Calculated properties

Crystal; Symmetry; Case; Functional; Remark; Result; observed
Ni3Co; P63/mmc; +2.4% biaxial strain in the (0001) plane; HSE06; doubtful: the cells may be in different spin or electronic states, so their differences needn't come from the stated change; magnetic moment 1.07 μB/atom; unstrained Ni3Co (Fm-3m): saturation moment per atom = 0.9 μB (extrapolated to 0 K and infinite field, magnetic induction)
orthorhombic perovskite YScO3; -; ε_[001] = -3%, uniaxial; PET-OMAD-S (machine-learned potential); -; volume 11.9 Å³/atom; -
Pt4Cu2Se3S3; P3m1; -; r2SCAN; -; formation energy -0.31 eV/atom; -
Ti4NiAg; P4/mmm, #123; -; r2SCAN; -; formation energy -0.17 eV/atom; -
Nb5Au3; P4/mmm, #123; -; HSE06; -; volume 17.4 Å³/atom; -
TiRu6Si5; Cmmm, #65; ε = +1% along [010], all other strain components zero; HSE06; -; calculated band gap 0.00 eV; -
In3GaPAs3; Cm; -1% biaxial strain in the (001) plane; PBEsol+D3; -; calculated band gap 0.00 eV; -
Fr2TiH6; P-3m1, #164; -; HSE06; -; bulk modulus 11 GPa; -